First-principles data

crystal  symmetry  system  theory  remark  highest zone-center phonon [cm⁻¹]
Ag2Cu3Al2  C2/m  -1% uniaxial strain along [001]  PET-MAD-S 1.6 (machine-learned potential)  without LO-TO splitting  289
Cu$_2$CaSiS$_4$  No. 121  uniaxial [100] strain of +1.6%  r2SCAN  without LO-TO splitting  517
ZnCd$_3$Se$_3$Te  No. 8  at 4.5 GPa  Stillinger-Weber (force field)  without LO-TO splitting  317
rubidium mercury scandium fluoride (RbHgScF$_6$)  No. 149  -  HISS+SOC  without LO-TO splitting  488